We ran PBE+D3(BJ) on an ultrathin sheet of Bi2S3 and found that its enthalpy of formation is -0.42 eV per atom. When CdPb5S6 (C2/m, No. 12) is calculated with PBEsol, the enthalpy of formation is -0.54 eV per atom. We ran PBE+D3(BJ) on Sn3Mg (Cmmm, No. 65) (remark: doubtful: it includes the strain energy of another functional's geometry) and found that its enthalpy of formation is -0.08 eV per atom. When Cu2La2SrO6 (I4/mmm, No. 139) is calculated with PBE+D3, the enthalpy of formation is -2.32 eV per atom. When Sb2AsClI2 (Pmc21, No. 26) is calculated with r²SCAN+D3(BJ)-ATM (remark: doubtful: it includes the strain energy of another functional's geometry), the enthalpy of formation is -0.41 eV per atom. We ran PBE on VTaO4 (P-421m, No. 113) (remark: doubtful: it includes the strain energy of another functional's geometry) and found that its enthalpy of formation is -2.69 eV per atom. When Zn2AsI (P3m1, No. 156) is calculated with PW91, the enthalpy of formation is -0.17 eV per atom. When ordered Sn0.1875Si0.3125Ge0.5 (Cm, No. 8) (50% unlike-species pairs, Cm ordering) is calculated with PET-OMat-S (machine-learned potential), the enthalpy of formation is 0.06 eV per atom.